Calculated properties

compound, case, theory, remark, result
2-atom gold cluster adsorbed on the α-cristobalite SiO2(101) surface bearing 2.4 trimethylsiloxy and 2.4 OH groups per nm², "most favorable adsorption geometry found, cluster unreacted with the surface", r2SCAN+rVV10, this method missed its lab check; may include a change of the surface itself; an atom lies within the surface, energy gain per atom on clustering of isolated adatoms (positive if clustering is favourable) 1.45 eV; detachment energy of one atom to an isolated adatom 2.90 eV; E_form per atom (vs. bulk metal) 1.69 eV; E_b = (E_slab + n E_atom − E_cluster/slab)/n 2.13 eV
"3-atom Co cluster on clean Si0.5Ge0.5(100), p(2×2)-reconstructed with buckled dimers", "lowest-energy structure found, surface reactions included", rev-vdW-DF2, "the same calculation in r2SCAN+rVV10 missed its lab check; an atom lies within the surface; it reacts with the surface, and a lower structure may well be missing", energy gain per atom on clustering of isolated adatoms (positive if clustering is favourable) -0.02 eV; E_form per atom (vs. bulk metal) 0.63 eV; E_b = (E_slab + n E_atom − E_cluster/slab)/n 4.54 eV
Al_5 on clean RuAl(110), "most favorable adsorption geometry found, cluster unreacted with the surface", r2SCAN+rVV10, "this method missed its lab check; a larger cell may hold a lower, longer shape; the program warned about an electronic state; the slab's magnetism may be an artefact", energy gain per atom on clustering of isolated adatoms (positive if clustering is favourable) 0.02 eV; detachment energy of one atom to an isolated adatom 0.21 eV; E_form per atom (vs. bulk metal) -0.81 eV; E_b = (E_slab + n E_atom − E_cluster/slab)/n 4.55 eV; energy to split into supported clusters of 3 and 2 atoms -0.12 eV
clean distorted cubic TaN(100) surface with an adsorbed Pd_6 cluster, "most favorable adsorption geometry found, cluster unreacted with the surface", r2SCAN+rVV10, "this method missed its lab check; rests on an intact structure that is metastable against reacting with the surface; the slab's magnetism may be an artefact; a cluster changed between flat and heaped in this method; a soft, vacancy-free slab, unlike the real crystal", energy gain per atom on clustering of isolated adatoms (positive if clustering is favourable) 0.67 eV; detachment energy of one atom to an isolated adatom 0.90 eV; E_b = (E_slab + n E_atom − E_cluster/slab)/n 4.01 eV; energy to split into supported clusters of 4 and 2 atoms 1.68 eV; energy to split into supported clusters of 3 and 3 atoms 1.62 eV